Calculated properties

transition-state theory on r2SCAN+rVV10 run on otherwise H-terminated Si0.5Ge0.5(001)-(2×1), coherently strained to Si (−2.0% strain), reaction SiHCl3(g) → SiHCl2* + Cl* (dissociative adsorption) at the two atoms of one dimer (bare Ge and bare Ge), 2.36 nm² cell (remark: this method missed its lab check on barriers; one random arrangement of the alloy) finished: log10 of the rate constant of crossing the barrier in s⁻¹ (from the adsorbed state, 800 °C) = 9.5, log10 of the rate constant of crossing the barrier in s⁻¹ (from the adsorbed state, 1000 °C) = 9.9
rev-vdW-DF2 run on SiH2OC(CH3)(CHC(CH3)(O))* → acac* + SiH2* on Ni/Si-terminated NiSi(111), acac: acetylacetonate (remark: a lower path, on which other bonds change too, may exist) finished: O-Si distance in the transition state (breaking bond) = 2.28 Å, magnitude of the transition state's imaginary frequency (rigid slab) = 192 cm-1, net Bader charge on the adsorbate in the transition state = -1.65 e, zero-point correction to the forward barrier = -0.03 eV
r2SCAN+rVV10 run on Cu(111) + 27.3 O/nm² (adsorbed on the bare surface), removal of one surface atom as CuO(g), 0.66 nm² cell (remark: not checked against measurements; a rebuilt layer, which a real surface needn't reach; an upper bound) finished: removal energy (at the easiest site found, with any ligands taken from the surface) = 5.97 eV
LAK on r2SCAN geometries run on amorphous In-Ga-Zn oxide (In:Ga:Zn = 2:1:1), Ga atom (bonded to 5 O at 1.88 to 2.12 Å), defect-free, quenched sample 1 (remark: such values missed their lab check; a learned potential made the glass) finished: quadrupole coupling C_Q of ⁷¹Ga = -26.8 MHz
r2SCAN+rVV10 run on antipolar Pbca HfO2 co-doped with 12.5% Gd and 6.25% Ge on the cation sublattice and charge-compensated by 3.12% vacancies on the O sublattice, stress-free, one quasi-random Hf26Gd4Ge2O62 cell (remark: not checked against measurements; a more distorted form of the stress-free antipolar phase is lower) finished: energy relative to the polar Pca21 phase = 2.6 meV per formula unit
transition-state theory on rev-vdW-DF2//r2SCAN+rVV10 run on a-TiO2 (4.1 OH/nm²), reaction C6H6N* + H2O → aniline + OH* at a full inhibitor layer of aniline (bound by aniline + OH* → C6H6N* + H2O; 2.7 per nm²), 1.46 nm² cell, gas at 10 Pa (remark: r2SCAN+rVV10 missed its lab check on layers' densities and losses; a lower path may exist; one patch of a glass that a learned potential made) finished: log10 of the net rate per site in s⁻¹, ignoring competing reactions (150 °C) = 2.1, log10 of the net rate per site in s⁻¹, ignoring competing reactions (250 °C) = 1.8, log10 of the net rate per site in s⁻¹, ignoring competing reactions (350 °C) = 1.7, log10 of the net rate per site in s⁻¹, ignoring competing reactions (450 °C) = 1.6
RPBE//rev-vdW-DF2 run on the reaction CH2NHC* → CHNHC* + H* on Ir(111) (remark: not checked against measurements) finished: reaction energy (each species adsorbed separately) = 0.05 eV
rev-vdW-DF2 run on the reaction MoO2(NH3)Cl2* → MoO2Cl2* + NH3* on Mo/N-terminated β-Mo2N(001) (remark: this method puts whole depositions too far uphill; the program warned about an electronic state) finished: reaction energy (each species adsorbed separately) = -0.17 eV
ωB97M-V//ωB97X-D3(BJ) run on reaction WOI⁺(g) → WO(g) + I⁺(g) (remark: not checked against measurements; includes a large, rough spin-orbit shift; a ground state's spin is unsure) finished: dissociation energy at 0 K = 5.01 eV
HSE06 ΔSCF on r2SCAN+rVV10 geometries run on dried a-SiO2 slab with a free OH coverage of 1.4 nm⁻² and strained Si exposed at the surface, O atom (in CH3O3S; bonded to S; one of 2 alike) of reacted MeSO3H (split into CH3O3S (on Si) and H (on O)), coverage 0.69 per nm² (remark: not checked against measurements; one small patch, and a learned potential made the glass; the surface is metastable, as it has a lower form; other products may be lower) finished: core-level O 1s binding-energy shift (relative to O bonded to S in gaseous MeSO3H) = -0.17 eV
PBEsol on rescaled r2SCAN geometries run on Mo in Im-3m, #229, free-standing [100] NW (diameter 1.26 nm), 25 atoms per repeat (remark: not checked against measurements) finished: excess energy over the bulk crystal (0 K) = 1.033 eV/atom, excess energy per nominal surface area (0 K) = 3.37 J/m²
ωB97M-V//ωB97X-D3(BJ) run on electron-impact cracking of CoCl2(OH2) gas to CoCl2⁺ + H2O + 2e⁻ (remark: not checked against measurements) finished: thermochemical threshold energy at 0 K = 11.52 eV
RPBE//r2SCAN+rVV10 run on H-covered Si(001)-2×1, with one P atom just under the site, reaction SiCl2(g) + H* → SiHCl2* (insertion in a surface bond) at a surface Si atom, 2.36 nm² cell (remark: not checked against measurements; other bonds change too) finished: reaction energy (from the separated reactants to the product) = -1.00 eV
r2SCAN+rVV10//rev-vdW-DF2 run on I atom transfer from adsorbed AlHI to the Al-terminated θ-CuAl2(001) surface, leaving AlH* (remark: this method puts whole depositions too far uphill) finished: reaction energy (each species adsorbed separately) = -0.11 eV
HSE run on SrPt2As2 in P4/nmm, #129, r2SCAN structure finished: mean Fermi velocity = 6.55 ×10⁵ m/s
r²SCAN run on hafnon (HfSiO4), oxygen–hafnium divacancy, charge -2 finished: Bader charge of O (one atom 2.2 Å from the defect's centre) = -1.44 e, Bader charge of O (one atom 2.4 Å from the defect's centre) = -1.45 e, Bader charge of O (one atom 2.5 Å from the defect's centre) = -1.45 e, Bader charge of O (mean over 2 atoms 2.6 Å from the defect's centre) = -1.46 e, Bader charge of Hf (one atom 2.9 Å from the defect's centre) = 2.71 e, Bader charge of Si (one atom 3.0 Å from the defect's centre) = 3.20 e
rev-vdW-DF2//r2SCAN+rVV10 run on otherwise H-saturated Ge(110), reaction Cl* + H* → HCl(g) (recombinative desorption) at two bonded surface atoms (Ge-Cl and Ge-H), 1.36 nm² cell (remark: r2SCAN+rVV10 missed its lab check on barriers) finished: activation barrier = 1.74 eV, reverse barrier (from the adsorbed products) = 0.23 eV, overall barrier (largest rise from any state to a later one, desorption included) = 1.74 eV
r2SCAN-D4//ωB97X-D3(BJ) run on dissociative electron attachment to gas-phase Zr(OH)3 forming OH⁻ and Zr(OH)2 (remark: not checked against measurements; a ground state's spin is unsure) finished: thermochemical threshold energy at 0 K = 3.97 eV
PBEsol on r2SCAN+rVV10 geometries run on M-phase (P21/c) Hf0.5Zr0.5O2 (100) film with 6 layers of metal ions and vacuum on both sides, Hf and Zr in alternate planes, with 1 H2O taken up on each face per 27 Å² cell (remark: not checked against measurements) finished: energy relative to the bulk monoclinic (P21/c) phase and free H2O at 0 K = 190.9 meV per cation
harmonic transition-state theory on rev-vdW-DF2 run on the reaction Me-amd* + N2H4* → HMe-amd* + NH2NH* on Ni(111), HMe-amd: N,N'-dimethylacetamidine, Me-amd: N,N'-dimethylacetamidinate (remark: this method missed its lab check on barriers) finished: log10 of the forward rate constant in s⁻¹ (200 °C, per site at unit coverages) = 6.4, log10 of the forward rate constant in s⁻¹ (300 °C, per site at unit coverages) = 7.2, log10 of the forward rate constant in s⁻¹ (400 °C, per site at unit coverages) = 7.8, log10 of the backward rate constant in s⁻¹ (300 °C, per site at unit coverages) = 6.9
optB88-vdW//r2SCAN+rVV10 run on non-crystalline Si3N4 with 4.3 surface NH2 and 4.3 surface NH per square nanometer, reaction [C11H19O2]* + MoCl5 → Cl* + [C11H19O2]MoCl4 at a full inhibitor layer of 2,2,6,6-tetramethyl-3,5-heptanedione (enol) (bound by Hthd + NH2* → C11H19O2* + NH3; 1.7 per nm²), less one molecule per cell,, 1.16 nm² cell (remark: not checked against measurements; its edge-sharing tetrahedra may be unusually reactive; one patch of a glass that a learned potential made; the reference layer relaxed to a lower form; the slab has a lower form) finished: reaction energy (from the separated reactants to the separated products) = -0.60 eV
PBE0-D3(BJ) run on the gas-phase reaction GeH4 → GeH2 + H2 (remark: not checked against measurements) finished: reaction enthalpy at 298 K = 171.8 kJ/mol, reaction entropy at 298 K and 1 bar = 134 J/(mol K)
binary-encounter-Bethe (BEB) theory on Hartree-Fock orbitals with an ωB97M-V threshold run on gaseous Si(OEt), name: ethoxosilicon (remark: not checked against measurements) finished: peak total electron-impact ionization cross section = 10.4 Å², electron energy at the peak of the ionization cross section = 69 eV
ωB97M-V//ωB97X-D3(BJ) run on gas-phase dissociation AlMe(tBu) → Al(tBu) + CH3 (remark: not checked against measurements) finished: bond dissociation energy at 0 K = 1.81 eV
transition-state theory on HSE06-D3(BJ)//r2SCAN+rVV10 with a ωB97M-V cluster correction run on otherwise chlorine-terminated Si(001) 2x1 surface, reaction PH2C(CH3)3(g) → PHC(CH3)3* + H* (dissociative adsorption) at the two atoms of one dimer (bare Si and bare Si), 2.36 nm² cell (remark: r2SCAN+rVV10 missed its lab check on barriers) finished: log10 of the rate constant of crossing the barrier in s⁻¹ (from the adsorbed state, 400 °C) = 4.0, log10 of the rate constant of crossing the barrier in s⁻¹ (from the adsorbed state, 600 °C) = 6.1, log10 of the rate constant of crossing the barrier in s⁻¹ (from the adsorbed state, 800 °C) = 7.4, log10 of the rate constant of crossing the barrier in s⁻¹ (from the adsorbed state, 1000 °C) = 8.3
harmonic transition-state theory on r2SCAN+rVV10//rev-vdW-DF2 run on AlH(CH3)I(a) → Al(CH3)I(a) + H(a) on the Al-terminated (110) face of Al3Ti (remark: the same calculation in rev-vdW-DF2 missed its lab check on barriers) finished: log10 of the forward rate constant in s⁻¹ (200 °C) = 9.4, log10 of the forward rate constant in s⁻¹ (300 °C) = 10.1, log10 of the forward rate constant in s⁻¹ (400 °C) = 10.6, log10 of the backward rate constant in s⁻¹ (300 °C, per site at unit coverages) = 10.1, log10 of the reaction probability per collision from the gas (300 °C) = 0.0
DLPNO-CCSD(T)/CBS//B3LYP-D4 plus ωB97M-V/SMD solvation run on conversion of NH3 and SiCl(SiH3)3 to HCl and Si(NH2)(SiH3)3 in an aqueous medium, undissociated molecules at 1 mol/L in pure water, no explicit solvent (remark: checked against only a few measurements) finished: Gibbs energy of reaction at 25 °C = 57.9 kJ/mol
LAK + Landauer transport run on the Σ43 (335)[1-10] symmetric tilt grain boundary in fcc Al (remark: the same calculation in r2SCAN missed its lab check) finished: specific resistance = 0.360 fΩ m², mean electron reflection probability = 33.1 %, Landauer conductance per area = 0.9208 ×10¹⁵ S/m²
rev-vdW-DF2 run on subsurface interstitial C under the Si-terminated NiSi2(111) surface, 2.0 C atoms/nm², most stable site up to 2.58 Å deep (remark: this method missed its lab check on pure metals) finished: absorption energy (C taken from gaseous CH4 minus 2 H2, negative if exothermic) = 3.75 eV, energy relative to C on the surface = 0.42 eV
LAK run on CuSe2 in Pa-3, #205, r2SCAN structure finished: ballistic conductance per area (across the (001) plane) = 0.466 ×10¹⁵ S/m², ballistic conductance per area (across the (110) plane) = 0.484 ×10¹⁵ S/m², ballistic conductance per area (across the (111) plane) = 0.508 ×10¹⁵ S/m²
optB88-vdW//rev-vdW-DF2 run on surface reaction C5H4(C2H5)* + O* → cyclo[C(CHCH3)CHCHCHCH]* + OH* on the (111) facet of Rh (remark: the same calculation in rev-vdW-DF2 missed its lab check; the barrier may be too low, as DFT didn't follow the whole path) finished: activation barrier from the separately adsorbed reactants = 1.08 eV
CCSD(T)//ωB97X-D3(BJ) run on the gas-phase ion-pair formation e⁻ + SiH2(NMe2)2 → SiH(NMe2)2⁺ + H⁻ + e⁻ (remark: not checked against measurements) finished: thermochemical threshold energy at 0 K = 8.58 eV